At the ωB97M-V//ωB97X-D3(BJ) level, the gas-phase ion-pair formation e⁻ + W(NMe2) → W⁺ + NMe2⁻ + e⁻ (remark: not checked against measurements) shows a thermodynamic threshold energy at 0 K of 10.70 eV. At the r2SCAN-D4//ωB97X-D3(BJ) level, the gas-phase dissociative ionization e⁻ + Hf(MeCp)2Me → Hf(MeCp)Me⁺ + MeCp + 2 e⁻ (remark: not checked against measurements) shows a thermodynamic threshold energy at 0 K of 10.40 eV. According to PBE0-D3(BJ)//ωB97X-D3(BJ), the gas-phase ion-pair formation e⁻ + HfF4(py) → HfF4⁻ + pyridine⁺ + e⁻ (py: pyridine) (remark: not checked against measurements) has a thermodynamic threshold energy at 0 K of 9.61 eV. At the r2SCAN-D4//ωB97X-D3(BJ) level, the gas-phase dissociative ionization e⁻ + Ru(allyl)I(CO)2 → Ru(allyl)(CO)2 + I⁺ + 2 e⁻ (remark: not checked against measurements; includes a large, rough spin-orbit shift) shows a thermodynamic threshold energy at 0 K of 12.64 eV. At the PBE0-D3(BJ)//ωB97X-D3(BJ) level, the gas-phase DI process e⁻ + Si(OH)$_2$ → 2e⁻ + Si(OH)⁺ + OH (remark: not checked against measurements) shows a thermodynamic threshold energy at 0 K of 11.95 eV. At the ωB97M-V//ωB97X-D3(BJ) level, the gas-phase dissociative ionization e⁻ + WFCl4 → WCl4 + F⁺ + 2 e⁻ (remark: not checked against measurements) shows a thermodynamic threshold energy at 0 K of 21.66 eV. According to CCSD(T)//ωB97X-D3(BJ), electron ionization of gaseous Mo(CO)(PF$_3$) with neutral loss of Mo(CO) to leave PF$_3$⁺ and 2 free electrons (remark: not checked against measurements; some of this molecule's thresholds have a large triples correction; a ground state's spin is unsure) has a thermodynamic threshold energy at 0 K of 12.93 eV. At the ωB97M-V//ωB97X-D3(BJ) level, the gas-phase dissociative ionization e⁻ + TaMe5 → TaMe4⁺ + CH3 + 2 e⁻ (remark: not checked against measurements) shows a thermodynamic threshold energy at 0 K of 8.06 eV. According to ωB97M-V//ωB97X-D3(BJ), dissociative electron capture by TaBr yielding Ta⁻ + Br in the gas phase (remark: not checked against measurements; includes a large, rough spin-orbit shift; a ground state's spin is unsure; an atom's spin-orbit lowering may be too small) has a thermodynamic threshold energy at 0 K of 3.71 eV. At the ωB97M-V//ωB97X-D3(BJ) level, dissociative ionization of gaseous Mo(C2H4)(CO)2 to Mo(CO)2⁺ + C2H4 + 2e⁻ by electron impact (remark: not checked against measurements) shows a thermodynamic threshold energy at 0 K of 8.49 eV. At the CCSD(T)//ωB97X-D3(BJ) level, the gas-phase dissociative ionization e⁻ + RhI(CO)3 → Rh(CO)3 + I⁺ + 2 e⁻ (remark: not checked against measurements; includes a large, rough spin-orbit shift) shows a thermodynamic threshold energy at 0 K of 13.01 eV. According to B2GP-PLYP-D3(BJ)//ωB97X-D3(BJ), the gas-phase ion-pair formation e⁻ + Zn(NMe2)2 → Zn(NMe2)⁺ + NMe2⁻ + e⁻ (remark: not checked against measurements) has a thermodynamic threshold energy at 0 K of 9.77 eV. At the ωB97M-V//ωB97X-D3(BJ) level, the gas-phase dissociative ionization e⁻ + Ti(OEt) → Ti⁺ + OEt + 2 e⁻ (remark: not checked against measurements; unsure, as CCSD(T) disagrees; a ground state's spin is unsure; a structure keeps a stray imaginary mode) shows a thermodynamic threshold energy at 0 K of 10.37 eV. At the ωB97M-V//ωB97X-D3(BJ) level, the gas-phase dissociative ionization e⁻ + Et2S → CH3CH2SCH2⁺ + CH3 + 2 e⁻ (parent molecule: diethyl sulfide) (remark: not checked against measurements) shows a thermodynamic threshold energy at 0 K of 10.26 eV. According to B2GP-PLYP-D3(BJ)//ωB97X-D3(BJ), the gas-phase dissociative ionization e⁻ + SnCl2(NMe3) → SnCl(NMe3) + Cl⁺ + 2 e⁻ (remark: not checked against measurements) has a thermodynamic threshold energy at 0 K of 17.03 eV. According to B2GP-PLYP-D3(BJ)//ωB97X-D3(BJ), the gas-phase dissociative electron attachment e⁻ + AsCl2(NHMe) → AsCl2⁻ + NHMe (remark: not checked against measurements; a ground state's spin is unsure) has a thermodynamic threshold energy at 0 K of 1.08 eV. At the r2SCAN-D4//ωB97X-D3(BJ) level, the gas-phase ion-pair formation e⁻ + ZrCl(OMe)2 → ZrCl(OMe)⁺ + OCH3⁻ + e⁻ (remark: not checked against measurements) shows a thermodynamic threshold energy at 0 K of 10.05 eV. At the PBE0-D3(BJ)//ωB97X-D3(BJ) level, the gas-phase dissociative ionization e⁻ + HfCp2Cl2 → HfCp2Cl⁺ + Cl + 2 e⁻ (remark: not checked against measurements) shows a thermodynamic threshold energy at 0 K of 10.48 eV. At the r2SCAN-D4//ωB97X-D3(BJ) level, the gas-phase dissociative electron attachment e⁻ + HNsBu2 → CH3CH2CH(CH3)NH + CH3CHCH2CH3⁻ (parent molecule: di-sec-butylamine) (remark: not checked against measurements) shows a thermodynamic threshold energy at 0 K of 3.31 eV. According to ωB97M-V//ωB97X-D3(BJ), the gas-phase dissociative electron attachment e⁻ + AlCl2(dmp) → AlCl2⁻ + dmp (dmp: 3-dimethylaminopropyl) (remark: not checked against measurements) has a thermodynamic threshold energy at 0 K of 2.43 eV. At the CCSD(T)//ωB97X-D3(BJ) level, electron-impact ion-pair formation of Au⁺ and H⁻ from gas-phase AuH (remark: not checked against measurements) shows a thermodynamic threshold energy at 0 K of 11.54 eV. At the PBE0-D3(BJ)//ωB97X-D3(BJ) level, electron ionization of gaseous B(NH$_2$)$_2$ with neutral loss of B(NH$_2$) to leave NH$_2$⁺ and 2 free electrons (remark: not checked against measurements) shows a thermodynamic threshold energy at 0 K of 15.26 eV. At the B2GP-PLYP-D3(BJ)//ωB97X-D3(BJ) level, the MoCl$_2$I + Cl⁺ + 2e⁻ channel in the electron ionization of gas-phase MoCl$_3$I (remark: not checked against measurements) shows a thermodynamic threshold energy at 0 K of 16.47 eV. According to PBE0-D3(BJ)//ωB97X-D3(BJ), the gas-phase ion-pair formation e⁻ + Mo(allyl)(CO) → Mo(CO)⁺ + allyl⁻ + e⁻ (remark: not checked against measurements; a ground state's spin is unsure) has a thermodynamic threshold energy at 0 K of 8.93 eV.